According to ωB97M-V//ωB97X-D3(BJ), gaseous Ir(SiH3)⁻ (anion of: (silyl)iridium) has a ground-state spin multiplicity of 2. At the r²SCAN+rVV10 level, a loss peak (mostly the antisymmetric Si-H stretch of SiH3 bonded to O) in the infrared difference spectrum (after less before, reacting groups only, field normal to the surface, 20 cm-1 line width) of the step O-H* + O-SiH3* → (O)2SiH2* + H2 (earlier: SiH3(NiPr2) binds at O-H and loses NiPr2 as HNiPr2) on amorphous SiO₂ with a surface OH density of 4.1 nm⁻² (1.5 nm² per periodic cell) (remark: such values missed their lab check in r2SCAN+rVV10; one small patch, and a learned potential made the glass; the product may have lower forms) shows a harmonic wavenumber of 2258 cm-1. According to transition-state theory on rev-vdW-DF2//r²SCAN+rVV10, (cyclopentadienyl)tris(dimethylamido)hafnium adsorbed on a full inhibitor layer of CF3COOH (bound by CF3COOH → C2O2F3* + ½ H2; 6.1 per nm²) on Cu(111) (clean surface) (10 Pa gas pressure, 1.48 nm² cell) (remark: not checked against measurements; the adsorbed precursor is ionized, so this holds only at about one per cell; with estimated vibrations) has a log10 of the equilibrium fractional coverage by the intact molecule, ignoring reactions (250 °C) of -6.6. At the transition-state theory on rev-vdW-DF2//r²SCAN+rVV10 level, the reaction Hf(OtBu)4 → C16H35HfO4* + H* (by C-H scission; Hf(OtBu)4 = tetrakis(tert-butoxo)hafnium) at a full inhibitor layer of butanethiol (bound by BuSH → C4H9* + S* + ½ H2; 2.7 per nm²) on W(110) (clean surface) (10 Pa gas pressure, 1.48 nm² cell) (remark: not checked against measurements; an unconfirmed saddle; assumes that the H is carried off; the inhibitors move aside, over an unknown barrier; with estimated vibrations) shows a log10 of the net rate per site in s⁻¹, ignoring competing reactions (150 °C) of -16.2, a log10 of the net rate per site in s⁻¹, ignoring competing reactions (250 °C) of -14.5 and a log10 of the net rate per site in s⁻¹, ignoring competing reactions (350 °C) of -13.3. According to HSE06 hybrid DFT, an iridium interstitial defect (Irᵢ) in wurtzite GaN (P6₃mc) (total magnetic moment 0 μB for q = +3 and 1 μB for q = +2, metastable configuration at q = +2) (remark: one charge is never the lowest (negative U); the carrier changes its orbital on the way; such barriers missed their lab check, and real ones can be far lower) has a Marcus capture barrier (electron capture at charge +3) of 0.05 eV, a classical capture barrier from the configuration-coordinate curves (hole capture at charge +2) of 0.08 eV and a Marcus capture barrier (hole capture at charge +2) of 0.09 eV. According to HSE06 (partly with r²SCAN force constants) + T-matrix and Boltzmann transport, phosphorus substituting for oxygen (P_O) in ZnInGaO₄ (R3m) (orientationally averaged, ordered configuration, Ga3Zn1-coordinated O site, defect charge -1, 1×10²⁰ defects per cm³, scattering by free carriers not included) (remark: the same calculation in r2SCAN missed its lab check on dopants that give free carriers; the defect's scattering is probably a little low; the real, disordered material conducts heat much less well; probably a little high, from the phonon mesh) has a reduction of the lattice thermal conductivity at 300 K of 34 % and an added thermal resistivity at 300 K of 20 m K/kW. According to ωB97M-V//ωB97X-D3(BJ), the gas-phase dissociation ZnMe(NiPr2)⁻ → ZnMe + NiPr2⁻ (remark: not checked against measurements; the ion is at best metastable) has a dissociation energy at 0 K of 1.94 eV. At the DFT (PBEsol) level, substitutional H (H_Si) in the off-centre configuration in Ni₂Si (Pnma) (remark: not checked against measurements) shows a formation energy relative to that of H's most stable site (extreme Ni-rich limit, where a native defect costs no energy) of 0.00 eV, a formation energy relative to that of H's most stable site (extreme Si-rich limit, where a native defect costs no energy) of 1.82 eV and a formation energy relative to that of H's most stable site (chemical potentials midway between their two extremes) of 0.55 eV. At the transition-state theory on r²SCAN-D4//PBE0-D3(BJ) level, the gas-phase reaction Zn(NMe2)2 → ZnH(NMe2) + MeN=CH2 (remark: not checked against measurements) shows a log10 of the high-pressure rate constant in s⁻¹ (200 °C) of -4.5, a log10 of the high-pressure rate constant in s⁻¹ (300 °C) of -1.2 and a log10 of the high-pressure rate constant in s⁻¹ (400 °C) of 1.0. According to r²SCAN+rVV10, the Ir(100) surface carrying 27.2 adsorbed hydrogen atoms per nm², with no termination before adsorption (1.18 nm² slab cell) (remark: from a provisional projection) has a mean ICOHP of the intact back bonds to Ir before the modification (surface Ir bonded to 4 H of the added atoms) of -1.62 eV and a mean ICOHP of the intact back bonds to Ir after the modification (surface Ir bonded to 4 H of the added atoms) of -1.25 eV. At the RPBE//rev-vdW-DF2 level, the reaction MoCp2(NH)* → MoCp2* + NH* on Mo/N-terminated β-Mo2N(001) (remark: this method puts whole depositions too far uphill; the program warned about an electronic state) shows a reaction energy (each species adsorbed separately) of -0.32 eV. According to r2SCAN meta-GGA, F_i in a-In-Ga-Zn-O (In:Ga:Zn = 3:1:1) (site-averaged, Fermi level at the conduction band minimum (n-type limit), ½F₂ reference) (remark: a learned potential made the glass; not checked against measurements) has a formation energy (charge -1) of -2.89 eV. According to r2SCAN meta-GGA, the perfect 0° (screw) dislocation in Ge (Fd3̄m) (dislocation with b = 1/2⟨110⟩ lying along ⟨110⟩, lowest-lying core structure located, periodic dipole model, 20 Å between cores) (remark: not checked against measurements; the cell has little or no gap, so it may not be converged) has a shortest Ge-Ge bond (at the core) of 2.38 Å and a longest Ge-Ge bond (at the core) of 2.60 Å. At the PBE0-D3(BJ)//ωB97X-D3(BJ) level, the gas-phase dissociative ionization e⁻ + AlHMeCl → AlHCl⁺ + CH3 + 2 e⁻ (remark: not checked against measurements) shows a thermochemical threshold energy at 0 K of 10.93 eV. According to scalar-relativistic r²SCAN, an isolated pair of neutral Zr and Pd atoms (lowest electronic state found, relative to the separate atoms) (remark: not checked against measurements; r2SCAN's free Zr atom has a configuration that isn't the lowest in CCSD(T)) has an interaction energy (1.6 Å apart) of 7.212 eV, an interaction energy (1.8 Å apart) of 0.094 eV, an interaction energy (2 Å apart) of -2.491 eV and an interaction energy (2.2 Å apart) of -3.225 eV. At the r²SCAN+rVV10//rev-vdW-DF2 level, HfCl₄ (P2/c) (remark: not checked against measurements; has imaginary modes) shows a harmonic free energy of formation at 200 °C (from solid Hf and Cl2 gas at 1 bar) of -1.855 eV/atom, a harmonic free energy of formation at 300 °C (from solid Hf and Cl2 gas at 1 bar) of -1.795 eV/atom and a harmonic free energy of formation at 400 °C (from solid Hf and Cl2 gas at 1 bar) of -1.735 eV/atom.